Within LDA, a film with its surfaces parallel to the (001) planes of Mo2Pd3 (~10 Å slab cut parallel to {100} of the cubic parent structure, with Ni occupying the outermost Pd sites) is found to have a density of electronic states g(E) within roughly 0.2 eV on either side of the Fermi level of 1.099 states/eV per atom.
GeHf3N2 (P63/mmc, #194) was studied in BEEF-vdW (remark: doubtful: it includes the strain energy of another functional's geometry), where its heat of formation equals -1.26 eV/atom.
Within r²SCAN+rVV10, a neutral Si interstitial in Co3Al3Si (R-3m) (28-atom cell, from the pure elements) is found to have an E_form of -0.42 eV.
Sb substituting for Se (site 1 of 4) in Zn3SSe2 (Cm) (1 in 12) was studied in PBEsol, where its substitution energy E_sub equals 2.61 eV.
Within PET-OMat-S (machine-learned potential), Ag3Ca4MgSr4 (P1, #1) is found to have a G_VRH of 8.46 GPa, an E_VRH of 22.35 GPa, a highest Γ-point phonon frequency of the simulation cell of 189.4 1/cm, a Poisson's ratio (Voigt–Reuss–Hill average) of 0.321, a polycrystalline longitudinal sound velocity of 3.154 km s⁻¹ and a vt (polycrystal) of 1.619 km s⁻¹.
Within r²SCAN+rVV10, Mn replacing Mg in Ag4Al3Ca2Mg (P-4m2, #115) (1/4 substitution) is found to have a substitution energy E_sub of 0.49 eV.
Within HISS, a (10-10)-oriented surface of Al3Mg3RhSi2 (P-62m, #189) (11.6-Å-thick slab) is found to have a WF of 4.01 eV.
CdHgZn6Te7Se (Cm) was studied in MACE-MPA-0 (machine-learned potential), where its G_VRH equals 18.47 GPa, its E_VRH equals 48.55 GPa, its highest Γ-point phonon frequency of the simulation cell equals 193.5 1/cm, its alloy formation enthalpy from the Cm parent compounds CdHgZn6Te8 and CdHgZn6Se8 equals 9.212 meV atom⁻¹, its Poisson's ratio (Voigt–Reuss–Hill average) equals 0.314 and its polycrystalline longitudinal sound velocity equals 3.469 km s⁻¹.
Within PBEsol, K3Ag3Os3ICl17 (P1) is found to have a largest local spin magnetic moment μ_spin of 1.130 Bohr magnetons.
Sb replacing Si in AlB2-type yttrium disilicide (1/24 substitution) was studied in rMS-RPBEl (remark: doubtful: it includes the strain energy of another functional's geometry), where its substitution energy E_sub equals 1.08 eV.
A (100)-oriented surface of AlHf2 (I4/mcm, #140) (13.5-Å-thick slab) was studied in HSE06 (remark: doubtful: it includes the strain energy of another functional's geometry), where its surface energy equals 2.18 J/m^2.
Within PET-OMat-S (machine-learned potential), Br6Cs2NaTi (Fm-3m, #225) is found to have a G_VRH of 7.91 GPa, an E_VRH of 20.25 GPa, an elastic tensor component C11 of 28.28 GPa, an elastic tensor component C12 of 8.91 GPa, an elastic tensor component C44 of 6.91 GPa and a Poisson's ratio (Voigt–Reuss–Hill average) of 0.280.
Within evGW@r²SCAN, Tl3BO3 (P63/m) is found to have a calculated maximum bandgap in the neighbourhood of the Fermi energy of 2.479 eV and a calculated energy separation between the highest filled and lowest empty states of 2.479 eV.
A (10-10)-oriented surface of Al3RuSc3Sn2 (P-62m, #189) (12.0-Å-thick slab) was studied in r²SCAN, where its density of electronic states g(E) within roughly 0.2 eV on either side of the Fermi level equals 0.403 states/eV per atom.
A (001)-oriented surface of AgAu (Pmma, #51) (10.0-Å-thick slab) was studied in PBEsol, where its density of electronic states g(E) within roughly 0.2 eV on either side of the Fermi level equals 0.288 states/eV per atom.
Within r²SCAN, I replacing Te in SnTe2Y3 (Immm, #71) (doped with 25% iodine) is found to have a density of electronic states g(E) within roughly 0.4 eV on either side of the Fermi level of 0.432 states/eV per atom.
The (110) surface of Zr5Zn (P4/mmm) (4.5 Å film) was studied in HSEsol (remark: doubtful: it includes the strain energy of another functional's geometry), where its surface energy equals 1.61 J/m^2.
In the lab, CdAs2 (tetragonal, I4122) shows a band gap of 1.0 eV. CdAs2 (Pna21) was studied in AM05, where its calculated band gap equals 0.98 eV.
Within r²SCAN, a (110)-oriented surface of In3S2Se2 (C2/m, #12) (14.8-Å-thick slab) is found to have a surface energy of 0.36 J/m^2.
Within r²SCAN, a (10-10)-oriented surface of Ag7Au2 (P-62m, #189) (20.6-Å-thick slab) is found to have a WF of 4.51 eV.
A (11-20)-oriented surface of AuInSb (P3m1, #156) (10.1-Å-thick slab) was studied in HSEsol, where its calculated band gap equals 0.00 eV.
N replacing C (site 2 of 2) in C3STi4 (P63/mmc, #194) (doped with 16.7% nitrogen) was studied in r²SCAN+D3(BJ), where its density of electronic states g(E) within roughly 0.4 eV on either side of the Fermi level equals 0.345 states/eV per atom.
A (101)-oriented surface of manganese aluminum (P4/mmm, #123) (6.4-Å-thick slab) was studied in HSE06 (remark: doubtful), where its WF equals 4.49 eV.
A neutral Ni-site vacancy in CeNiSb2 (P4/nmm, #129) (periodic cell with 32 atoms) was studied in PBEsol, where its density of electronic states g(E) within roughly 0.4 eV on either side of the Fermi level equals 2.151 states/eV per atom.